LiSiON (space group Pca2₁, No. 29) | DFT-r2SCAN | pressure coefficient of the band gap dE_g/dP: 73.1 meV/GPa | calculated volume deformation potential of the band gap aV: -8.06 eV | calculated dE_g^dir/d ln V: -9.16 eV | bulk modulus (K): 110 GPa